DFT results

harmonic transition-state theory on r2SCAN+rVV10//rev-vdW-DF2 predicts that the elementary step CHC(CF3)O* + O* → CC(CF3)O* + OH* on Rh(211) (remark: the same calculation in rev-vdW-DF2 missed its lab check on barriers; the slab's lower magnetic state isn't used) has a log10 of the forward rate constant in s⁻¹ (200 °C, per site at unit coverages) of 5.8, a log10 of the forward rate constant in s⁻¹ (300 °C, per site at unit coverages) of 7.0, a log10 of the forward rate constant in s⁻¹ (400 °C, per site at unit coverages) of 7.9 and a log10 of the backward rate constant in s⁻¹ (300 °C, per site at unit coverages) of -1.0.

harmonic transition-state theory on r2SCAN+rVV10//rev-vdW-DF2 gives cyclo[C(CHCH3)CHCHCHCHCH]_ad + O_ad → cyclo[C(CHCH2)CHCHCHCHCH]_ad + OH_ad on the (0001) surface of Ru (remark: the same calculation in rev-vdW-DF2 missed its lab check on barriers) a log10 of the forward rate constant in s⁻¹ (200 °C, per site at unit coverages) of -3.5, a log10 of the forward rate constant in s⁻¹ (300 °C, per site at unit coverages) of -0.7, a log10 of the forward rate constant in s⁻¹ (400 °C, per site at unit coverages) of 1.2 and a log10 of the backward rate constant in s⁻¹ (300 °C, per site at unit coverages) of 1.8.

harmonic transition-state theory on RPBE//rev-vdW-DF2 gives the dissociation of adsorbed CHC into adsorbed C2 and adsorbed H on the Si-terminated (021) surface of C49-TiSi2 (indexed with a < c < b) a log10 of the forward rate constant in s⁻¹ (200 °C) of 0.1, a log10 of the forward rate constant in s⁻¹ (300 °C) of 2.4, a log10 of the forward rate constant in s⁻¹ (400 °C) of 4.0 and a log10 of the backward rate constant in s⁻¹ (300 °C, per site at unit coverages) of 4.9.

harmonic transition-state theory on r2SCAN+rVV10//rev-vdW-DF2 predicts that SiH2F2_ad → SiHF2_ad + H_ad on IrSi (011) (Si-terminated, axes b < a < c) (remark: the same calculation in rev-vdW-DF2 missed its lab check on barriers; the path may rise further; only an estimate, as no saddle converged; further bonds break past the saddle) has a log10 of the forward rate constant in s⁻¹ (200 °C) of 11.6, a log10 of the forward rate constant in s⁻¹ (300 °C) of 11.6, a log10 of the forward rate constant in s⁻¹ (400 °C) of 11.6, a log10 of the backward rate constant in s⁻¹ (300 °C, per site at unit coverages) of -4.7 and a log10 of the reaction probability per collision from the gas (300 °C) of -0.8.

harmonic transition-state theory on rev-vdW-DF2 gives the reaction C2H6* → C2H5* + H* on Si-terminated hexagonal MoSi2(10-11) (remark: this method missed its lab check on barriers) a log10 of the forward rate constant in s⁻¹ (200 °C) of -2.6, a log10 of the forward rate constant in s⁻¹ (300 °C) of -0.3, a log10 of the forward rate constant in s⁻¹ (400 °C) of 1.4, a log10 of the backward rate constant in s⁻¹ (300 °C, per site at unit coverages) of -1.8 and a log10 of the reaction probability per collision from the gas (300 °C) of -12.2.

harmonic transition-state theory on r2SCAN+rVV10//rev-vdW-DF2 gives the reaction Mo((CH3)3CN)2* → Mo(CH3C(CH2)(CH3)N)((CH3)3CN)* + H* on Mo(321) (remark: the same calculation in rev-vdW-DF2 missed its lab check on barriers) a log10 of the forward rate constant in s⁻¹ (200 °C) of 8.5, a log10 of the forward rate constant in s⁻¹ (300 °C) of 9.3, a log10 of the forward rate constant in s⁻¹ (400 °C) of 9.8 and a log10 of the backward rate constant in s⁻¹ (300 °C, per site at unit coverages) of -1.6.

harmonic transition-state theory on optB88-vdW//rev-vdW-DF2 predicts that the elementary step CH3N(CH2)CH2C(CH2)O* + O* → CH2N(CH2)CH2C(CH2)O* + OH* on Cu(111) (remark: the same calculation in rev-vdW-DF2 missed its lab check on barriers) has a log10 of the forward rate constant in s⁻¹ (200 °C, per site at unit coverages) of 8.5, a log10 of the forward rate constant in s⁻¹ (300 °C, per site at unit coverages) of 9.4, a log10 of the forward rate constant in s⁻¹ (400 °C, per site at unit coverages) of 10.1 and a log10 of the backward rate constant in s⁻¹ (300 °C, per site at unit coverages) of 8.8.

harmonic transition-state theory on rev-vdW-DF2 predicts that C2H5* → C2H4* + H* on Al-terminated θ-CuAl2(001) with 10.9 O/nm² preadsorbed (1.46 nm² cell) (remark: this method missed its lab check on clean surfaces' barriers; the surface itself rearranges; an adsorbed state may be short-lived; the layer has a lower arrangement that the search missed; may include a further rebuilding of the surface) has a log10 of the forward rate constant in s⁻¹ (200 °C) of -0.7, a log10 of the forward rate constant in s⁻¹ (300 °C) of 1.6 and a log10 of the forward rate constant in s⁻¹ (400 °C) of 3.3.

harmonic transition-state theory on optB88-vdW//rev-vdW-DF2 gives the reaction CH3CH* → CH3* + CH* on Co(0001) (remark: the same calculation in rev-vdW-DF2 missed its lab check on barriers) a log10 of the forward rate constant in s⁻¹ (200 °C) of 2.8, a log10 of the forward rate constant in s⁻¹ (300 °C) of 4.5, a log10 of the forward rate constant in s⁻¹ (400 °C) of 5.8 and a log10 of the backward rate constant in s⁻¹ (300 °C, per site at unit coverages) of 3.2.

harmonic transition-state theory on rev-vdW-DF2 predicts that the reaction CH2NH* → CHNH* + H* on W(110) (remark: this method missed its lab check on barriers) has a log10 of the forward rate constant in s⁻¹ (200 °C) of 11.0, a log10 of the forward rate constant in s⁻¹ (300 °C) of 11.4, a log10 of the forward rate constant in s⁻¹ (400 °C) of 11.7, a log10 of the backward rate constant in s⁻¹ (300 °C, per site at unit coverages) of 4.5 and a log10 of the reaction probability per collision from the gas (300 °C) of 0.0.

harmonic transition-state theory on rev-vdW-DF2 predicts that N(CH3)2* → CH3NCH2* + H* on the Si-terminated NiSi2(111) surface (remark: this method missed its lab check on barriers) has a log10 of the forward rate constant in s⁻¹ (200 °C) of 3.5, a log10 of the forward rate constant in s⁻¹ (300 °C) of 5.1, a log10 of the forward rate constant in s⁻¹ (400 °C) of 6.2 and a log10 of the backward rate constant in s⁻¹ (300 °C, per site at unit coverages) of 9.9.

harmonic transition-state theory on rev-vdW-DF2 predicts that the elementary step CCHCH2CCCHCHC* + O* → CCHCHCCCH2CC* + OH* on Ir(211) (remark: this method missed its lab check on barriers) has a log10 of the forward rate constant in s⁻¹ (200 °C, per site at unit coverages) of -6.2, a log10 of the forward rate constant in s⁻¹ (300 °C, per site at unit coverages) of -2.8, a log10 of the forward rate constant in s⁻¹ (400 °C, per site at unit coverages) of -0.5 and a log10 of the backward rate constant in s⁻¹ (300 °C, per site at unit coverages) of -0.6.

harmonic transition-state theory on optB88-vdW//rev-vdW-DF2 predicts that Al(CH3CH(CH2)CH3)Cp* → Al(CH3CH(CH2)CH3)* + Cp* on Al/Co-terminated CoAl(110) (* = adsorbed) (remark: the same calculation in rev-vdW-DF2 missed its lab check on barriers; the program warned about an electronic state) has a log10 of the forward rate constant in s⁻¹ (200 °C) of 9.4, a log10 of the forward rate constant in s⁻¹ (300 °C) of 10.1 and a log10 of the forward rate constant in s⁻¹ (400 °C) of 10.6.

harmonic transition-state theory on optB88-vdW//rev-vdW-DF2 predicts that the reaction cyclo[C(CH2CH3)CH2CH2CHCH]* → EtCpH* + H* on Al/Ir-terminated IrAl(110) (EtCpH: 1-ethylcyclopentadiene) (remark: the same calculation in rev-vdW-DF2 missed its lab check on barriers; the barrier may be too low, as DFT didn't follow the whole path) has a log10 of the forward rate constant in s⁻¹ (200 °C) of 6.1, a log10 of the forward rate constant in s⁻¹ (300 °C) of 7.3, a log10 of the forward rate constant in s⁻¹ (400 °C) of 8.2 and a log10 of the backward rate constant in s⁻¹ (300 °C, per site at unit coverages) of 1.3.

harmonic transition-state theory on rev-vdW-DF2 predicts that the bond-breaking step that turns adsorbed CH3NC(CH3)NCH2 into adsorbed CH3NC(CH3)NCH plus hydrogen adatom on Al/Ni-terminated NiAl(110) (remark: this method missed its lab check on barriers) has a log10 of the forward rate constant in s⁻¹ (200 °C) of 7.1, a log10 of the forward rate constant in s⁻¹ (300 °C) of 8.1, a log10 of the forward rate constant in s⁻¹ (400 °C) of 8.9, a log10 of the backward rate constant in s⁻¹ (300 °C, per site at unit coverages) of 9.0 and a log10 of the reaction probability per collision from the gas (300 °C) of 0.0.

harmonic transition-state theory on RPBE//rev-vdW-DF2 predicts that cleavage of the Al–N(CH3)2 bond in adsorbed Al(N(CH3)2)Cl2, yielding AlCl2* + N(CH3)2*, on Al/Sc-terminated Al3Sc(111) has a log10 of the forward rate constant in s⁻¹ (200 °C) of 4.1, a log10 of the forward rate constant in s⁻¹ (300 °C) of 5.8, a log10 of the forward rate constant in s⁻¹ (400 °C) of 7.0, a log10 of the backward rate constant in s⁻¹ (300 °C, per site at unit coverages) of 7.0 and a log10 of the reaction probability per collision from the gas (300 °C) of -5.8.

harmonic transition-state theory on optB88-vdW//rev-vdW-DF2 predicts that the bond-breaking step that turns adsorbed CH2OH into adsorbed CHOH plus hydrogen adatom on Al/Rh-terminated RhAl(110) (remark: the same calculation in rev-vdW-DF2 missed its lab check on barriers) has a log10 of the forward rate constant in s⁻¹ (200 °C) of 5.8, a log10 of the forward rate constant in s⁻¹ (300 °C) of 7.0, a log10 of the forward rate constant in s⁻¹ (400 °C) of 7.9 and a log10 of the backward rate constant in s⁻¹ (300 °C, per site at unit coverages) of 7.7.

harmonic transition-state theory on optB88-vdW//rev-vdW-DF2 predicts that CH3O* → HCHO* + H* on the Si-terminated NbSi2(10-12) surface (remark: the same calculation in rev-vdW-DF2 missed its lab check on barriers) has a log10 of the forward rate constant in s⁻¹ (200 °C) of -3.5, a log10 of the forward rate constant in s⁻¹ (300 °C) of -0.8 and a log10 of the forward rate constant in s⁻¹ (400 °C) of 1.2.

harmonic transition-state theory on r2SCAN+rVV10//rev-vdW-DF2 predicts that the reaction Zr(CH3NCH2)(N(CH3)2)3* → Zr(N(CH3)2)3* + CH3NCH2* on Si-terminated ZrSi2(021) (axes c < a < b) (remark: the same calculation in rev-vdW-DF2 missed its lab check on barriers) has a log10 of the forward rate constant in s⁻¹ (200 °C) of -1.4, a log10 of the forward rate constant in s⁻¹ (300 °C) of 1.3, a log10 of the forward rate constant in s⁻¹ (400 °C) of 3.1 and a log10 of the backward rate constant in s⁻¹ (300 °C, per site at unit coverages) of 2.0.

harmonic transition-state theory on optB88-vdW//rev-vdW-DF2 gives the reaction SiH3SiH* → SiH3* + SiH* on Si-terminated CoSi2(111) (remark: the same calculation in rev-vdW-DF2 missed its lab check on barriers; an earlier saddle may be higher) a log10 of the forward rate constant in s⁻¹ (200 °C) of 6.2, a log10 of the forward rate constant in s⁻¹ (300 °C) of 7.2, a log10 of the forward rate constant in s⁻¹ (400 °C) of 7.9 and a log10 of the backward rate constant in s⁻¹ (300 °C, per site at unit coverages) of 4.1.

harmonic transition-state theory on RPBE//rev-vdW-DF2 predicts that the reaction Rh(Me-amd)* → Rh(CH3NC(CH2)NCH3)* + H* on Si-terminated MnP-type RhSi(011) (axes b < a < c) (Me-amd: N,N'-dimethylacetamidinate) has a log10 of the forward rate constant in s⁻¹ (200 °C) of -4.0, a log10 of the forward rate constant in s⁻¹ (300 °C) of -1.2, a log10 of the forward rate constant in s⁻¹ (400 °C) of 0.7 and a log10 of the backward rate constant in s⁻¹ (300 °C, per site at unit coverages) of 3.0.

harmonic transition-state theory on RPBE//rev-vdW-DF2 predicts that N(CH3)2 loss from surface-bound Hf(N(CH3)2), with both fragments remaining adsorbed, on Hf/N-terminated HfN(100) (remark: the program warned about an electronic state) has a log10 of the forward rate constant in s⁻¹ (200 °C) of 0.6, a log10 of the forward rate constant in s⁻¹ (300 °C) of 2.7, a log10 of the forward rate constant in s⁻¹ (400 °C) of 4.2 and a log10 of the backward rate constant in s⁻¹ (300 °C, per site at unit coverages) of 6.7.

harmonic transition-state theory on RPBE//rev-vdW-DF2 gives decomposition of surface-bound CH3CH to CH3* and CH* on Ru/Si-terminated CsCl-type RuSi (110) a log10 of the forward rate constant in s⁻¹ (200 °C) of 0.2, a log10 of the forward rate constant in s⁻¹ (300 °C) of 2.4, a log10 of the forward rate constant in s⁻¹ (400 °C) of 4.0 and a log10 of the backward rate constant in s⁻¹ (300 °C, per site at unit coverages) of 4.5.

harmonic transition-state theory on optB88-vdW//rev-vdW-DF2 gives the reaction CHNH(a) → HCN(a) + H(a) on δ-Ni2Si(100), Ni termination, b < a < c axis convention (remark: the same calculation in rev-vdW-DF2 missed its lab check on barriers) a log10 of the forward rate constant in s⁻¹ (200 °C) of -0.4, a log10 of the forward rate constant in s⁻¹ (300 °C) of 2.0, a log10 of the forward rate constant in s⁻¹ (400 °C) of 3.8 and a log10 of the backward rate constant in s⁻¹ (300 °C, per site at unit coverages) of 4.1.